DFT results

At the LDA level, monoclinic (P21/c) HfO2 with Sr on 3.12% of the cation sites and compensating vacancies on 1.56% of the O sites (clamped to the polar phase's (111) plane at -1% biaxial strain, in its own lowest orientation, one quasi-random Hf31SrO63 cell) (remark: not checked against measurements; the monoclinic phase is strongly distorted) shows an orientationally averaged static dielectric constant, clamped cell of 22.0, a static permittivity normal to the film at fixed strain, with its long axis at about 55° to the film's normal, its twofold axis at about 55° to the film's normal and the normal within its acute angle of 20.8, an average high-frequency dielectric constant ε_∞ of 4.92, a minimum principal static dielectric constant (clamped, constant strain) of 15.8, an intermediate principal component of the static permittivity tensor (clamped) of 21.2 and a maximum principal value of the clamped static dielectric tensor (constant strain) of 28.9.
At the r2SCAN-D4/SMD//B3LYP-D4 level, the aqueous-phase reaction of SiH(NH₂)₂–NHSiH₃ (hydrogen-rich nitride or polysilazane cluster model) with HF plus H₃O⁺ that breaks the Si–N bond (associative route in 1 M pre-associated etchant with 3 extra explicit solvent waters, an alternative to the lowest-lying route located) (remark: this method missed its lab check; ωB97M-V's Si-N barriers are far below those from measured etch rates) shows a ΔG‡ at 25 °C (maximum rise in G from the reactants or any prior minimum) of 30.4 kJ mol⁻¹.
At the r²SCAN level, the Ag_Cu-O_i pair in copper in Fm-3m, #225 (supercell of 108 sites, pair distance 3.01 Å, 3 shared host neighbours, O with 6 neighbouring Cu) shows an excess relaxation volume of the pair over the two separated defects combined of -0.7 Å³, a greatest distance moved by a host atom of 0.24 Å, an Ag Bader charge of -0.14 e, a minimum Ag-Cu distance of 2.59 Å, an Ag off-site displacement of 0.01 Å and an O Bader charge of -1.14 e.
According to PBEsol, vacancy-compensated Y-doped Pca2₁ HfO₂, Y on 12.5% of cation sites and vacancies on 3.12% of O sites (stress-free, one Hf₂₈Y₄O₆₂ SQS, monodomain, 1 = long axis, 3 = polarization direction with fluorite as the nonpolar reference) (remark: not checked against measurements) has a piezoelectric strain constant d33 of -1.0 pm/V, a piezoelectric strain constant d31 of 3.2 pm/V, a piezoelectric strain constant d32 of -3.6 pm/V, a piezoelectric strain constant d15 of 5.6 pm/V, a piezoelectric strain constant d24 of 9.5 pm/V and a substrate-clamped piezoelectric response d33,f along c of -1.30 pm/V.
At the PBEsol level, diffusion of the O vacancy along the Σ13 (510)[001] symmetric tilt grain boundary in rock-salt MgO (with charge 0) (remark: not checked against measurements; not relaxed in its magnetic state) shows a defect segregation energy with respect to bulk MgO (negative = bound) of -0.65 eV.
At the ωB97M-V/SMD//B3LYP-D4 level, the aqueous cleavage of the Hf-O bond of Hf(OH)2F-OHf(OH)3 (a cluster model of HfO2) by water (3 further explicit waters, in pure water, hydrolysis) (remark: this method missed its lab check; includes the metal's uptake of water; the metal may hold too few waters; forms with a further bridge, which can be much lower, were left out) shows an electronic energy of the entrance-channel complex relative to the separated-reactant asymptote of -174.1 kJ mol⁻¹, a ΔE_elec(TS, Hf–O cleavage) vs. separated reactants of -118.1 kJ mol⁻¹ and an E_elec(PC) rel. to isolated reactants of -131.2 kJ mol⁻¹.
According to harmonic transition-state theory on rev-vdW-DF2, the reaction Ni(tmeda)(C2H5)Cl* → Ni(tmeda)(C2H4)Cl* + H* on Al/Ni-terminated NiAl(110) (tmeda: tetramethylethylenediamine) (remark: this method missed its lab check on barriers; a bond is so stretched that an adsorbate may be little more than its pieces) has a log10 of the reverse rate constant in s⁻¹ at 300 °C, per site at unit coverages of -3.4.
According to dielectric-dependent range-separated hybrid r2SCAN, Ti on W's site in free-standing monolayer 2H-WSe2 has a favoured charge state q for E_F in the middle of the gap of -1 e, a maximum stable defect charge q_max of 1 e and a lowest stable charge state of -2 e.
At the r2SCAN+rVV10 level, a free-standing (112) film of 8 cation layers cut from tetragonal (P42/nmc) HfO2 (indexed on a 3.6 × 3.6 × 5.2 Å cell, 2×1 cell, bare) (remark: the same calculation in HSE06 missed its lab check; it may have no barrier to the lower form; only metastable; the k-mesh can miss a band edge) shows a bulk-referenced ionization potential (average of the two surfaces) of 7.25 eV.
According to binary-encounter-Bethe (BEB) theory on Hartree-Fock orbitals with an ωB97M-V threshold, gaseous WH6 (name: tungsten hexahydride) (remark: not checked against measurements; Hartree-Fock's electronic state may differ from DFT's) has a ⟨σ_ion v⟩ for Maxwellian electrons at kT_e = 2 eV of 2.1e-16 m³/s, a ⟨σ_ion v⟩ for Maxwellian electrons at kT_e = 3 eV of 1.9e-15 m³/s, a ⟨σ_ion v⟩ for Maxwellian electrons at kT_e = 5 eV of 1.3e-14 m³/s and a ⟨σ_ion v⟩ for Maxwellian electrons at kT_e = 10 eV of 6.4e-14 m³/s.
At the PBEsol ΔSCF on r2SCAN geometries level, a defect pair of an As substitutional on Si and a N substitutional on O (AsSi–NO) in α-quartz silica in P3₂21, #154 (charge 0, atom: N with 1 As at 1.66 Å and 1 Si at 1.67 Å, part of the defect) (remark: such values missed their lab check) shows a N 1s core-level binding energy shift relative to substitutional N on the O site in charge state -1 of 2.83 eV.
According to r²SCAN, Al₄La in I4/mmm, #139 (crystal structure from r2SCAN) has a ρ₀λ product along a (constant mean free path approximation) of 15.0 ×10⁻¹⁶ Ω m², a resistivity–mean free path product for transport along c, constant-λ approximation of 10.9 ×10⁻¹⁶ Ω m² and a ρ·λ (constant-MFP model, with ρ taken as 3/Tr σ) of 13.3 ×10⁻¹⁶ Ω m².
According to HSE06-D3//r2SCAN+rVV10, PhSH adsorbed on hydroxylated anatase TiO2(001), with 4.7 terminal OH per nm² (coverage 0.78 per nm², intact) (remark: not checked against measurements; the real surface's reconstruction is left out) has an E_ads (negative for stable adsorption) of -1.00 eV.
At the rev-vdW-DF2 level, the dissociation of adsorbed SiBr₂CH₃ into adsorbed SiBrCH₃ and Br on W(110) (remark: this method missed its lab check; further bonds break past the saddle; the top lies below the separated reactants or products) shows a transition-state energy relative to the adsorbed reactant of 1.73 eV.
According to PBEsol, Pt migration by the vacancy mechanism in Pt in Fm-3m (path: a nearest-neighbour hop) has an E_mig of 1.38 eV.
According to CCSD(T)//ωB97X-D3(BJ), the gas-phase reaction SiCl(CH3)3 + SiH(OSiH3)3 → SiH(CH3)3 + SiCl(OSiH3)3 (second reactant: a molecular model of a hydride; surface modeled: silica) (remark: not checked against measurements) has a Δ_rH(298 K) of 8.3 kJ mol⁻¹.